Simulation summary

r2SCAN+rVV10 run on Si(110) surface with all other surface sites capped by H, reaction I* + H* → HI(g) (recombinative desorption) at two bonded surface atoms (Si-I and Si-H), 1.25 nm² surface cell finished: I-H distance at the transition state (a bond that the reaction forms) = 1.66 Å, Si-H distance at the transition state (a bond that the reaction breaks) = 2.93 Å, Si-I distance at the transition state (a bond that the reaction breaks) = 3.82 Å, lower bound on the transition state's imaginary frequency = 324 cm-1